Computed values

With MACE-MPA-0+D3(BJ) (machine-learned potential), we obtain for MgVI4 (P2/m) an arithmetic mean of the Voigt and Reuss shear moduli of 12.90 GPa, an E_Hill of 32.64 GPa and a VRH Poisson's ratio of 0.265. With MACE-MPA-0 (machine-learned potential), we obtain for Ag5Au2Cu (Pmm2, no. 25) an arithmetic mean of the Voigt and Reuss shear moduli of 26.22 GPa, an E_Hill of 72.02 GPa, a maximum phonon frequency at Γ (simulation cell) of 166.8 cm^-1, a ΔE_mix vs. Pmm2 Ag5Cu3 and Pmm2 Ag5Au3 of -0.118 meV per atom, a VRH Poisson's ratio of 0.373 and a speed of sound (longitudinal, polycrystalline) of 3.297 km s⁻¹. With MEAM (force field), we obtain for Co5Mn (P4/mmm, no. 123) an arithmetic mean of the Voigt and Reuss shear moduli of 76.40 GPa, an E_Hill of 201.9 GPa, an elastic constant C11 of 309.4 GPa, an elastic constant C12 of 108.5 GPa, an elastic constant C13 of 151.6 GPa and an elastic constant C33 of 253.4 GPa. With PET-OMat-S (machine-learned potential), we obtain for Ru2IrRhCo3 (Pm) an arithmetic mean of the Voigt and Reuss shear moduli of 130.9 GPa, an E_Hill of 326.7 GPa, a maximum phonon frequency at Γ (simulation cell) of 257.9 cm^-1, a ΔE_mix vs. R3m Ru2Rh2Co3 and R3m Ru2Ir2Co3 of -2.834 meV per atom, a VRH Poisson's ratio of 0.248 and a speed of sound (longitudinal, polycrystalline) of 5.619 km s⁻¹. With PET-OMat-S (machine-learned potential), we obtain for MgPb3Sn2Se6 (P3m1) an arithmetic mean of the Voigt and Reuss shear moduli of 22.66 GPa, an E_Hill of 58.63 GPa, an elastic constant C11 of 70.79 GPa, an elastic constant C12 of 29.25 GPa, an elastic constant C13 of 38.60 GPa and an elastic constant C33 of 72.59 GPa. Calculations on Ti2TaMn (P4/mmm) with MACE-MPA-0 (machine-learned potential) yield an arithmetic mean of the Voigt and Reuss shear moduli of 34.47 GPa, an E_Hill of 97.11 GPa, an elastic constant C11 of 264.0 GPa, an elastic constant C12 of 120.8 GPa, an elastic constant C13 of 147.1 GPa and an elastic constant C33 of 231.5 GPa. With MACE-MPA-0 (machine-learned potential), we obtain for Bi3SbY4 (P2/c, no. 13) an arithmetic mean of the Voigt and Reuss shear moduli of 31.09 GPa, an E_Hill of 78.00 GPa and a VRH Poisson's ratio of 0.254. With SevenNet-l3i5 (machine-learned potential), we obtain for As4Co4Fe2MnTa (Pm, no. 6) an arithmetic mean of the Voigt and Reuss shear moduli of 51.56 GPa, an E_Hill of 137.1 GPa, a maximum phonon frequency at Γ (simulation cell) of 313.8 cm^-1, a ΔE_mix vs. Pmc21 MnFeCo2As2 and Pmc21 TaFeCo2As2 of -16.66 meV per atom, a VRH Poisson's ratio of 0.330 and a speed of sound (longitudinal, polycrystalline) of 4.606 km s⁻¹. With PBEsol+D3, we obtain for Mg4SSeTe2 (I-4, no. 82) an arithmetic mean of the Voigt and Reuss shear moduli of 12.34 GPa, an E_Hill of 33.90 GPa, a maximum phonon frequency at Γ (simulation cell) of 332.9 cm^-1, a ΔE_mix vs. I-42d Mg2SeTe and I-42d Mg2STe of 1.228 meV per atom, a VRH Poisson's ratio of 0.373 and a speed of sound (longitudinal, polycrystalline) of 4.240 km s⁻¹. With PET-MAD-S 1.6 (machine-learned potential), we obtain for Hf2ZrTl6Ga3 (Fmmm) an arithmetic mean of the Voigt and Reuss shear moduli of 35.62 GPa, an E_Hill of 92.21 GPa, a maximum phonon frequency at Γ (simulation cell) of 182.2 cm^-1, a ΔE_mix vs. I4/mmm ZrTl2Ga and I4/mmm HfTl2Ga of 0.507 meV per atom, a VRH Poisson's ratio of 0.294 and a speed of sound (longitudinal, polycrystalline) of 3.184 km s⁻¹. Calculations on CuSScSe (Cm, no. 8) with DFT-HSE06 yield an arithmetic mean of the Voigt and Reuss shear moduli of 33.81 GPa, an E_Hill of 88.32 GPa, a ΔE_mix vs. P3m1 ScCuSe2 and P3m1 ScCuS2 of 6.073 meV per atom, a VRH Poisson's ratio of 0.306, a speed of sound (longitudinal, polycrystalline) of 5.114 km s⁻¹ and a speed of sound (shear waves, polycrystal) of 2.704 km s⁻¹. Calculations on Cr2MnO8Ti (Cm, no. 8) with DFT-r2SCAN yield an arithmetic mean of the Voigt and Reuss shear moduli of 78.80 GPa, an E_Hill of 208.9 GPa, a maximum site-projected spin moment of 2.538 μ_B, a ΔE_mix vs. Cm Cr3MnO8 and Cm Ti3MnO8 of -1.620 meV per atom, a VRH Poisson's ratio of 0.326 and a speed of sound (longitudinal, polycrystalline) of 8.532 km s⁻¹.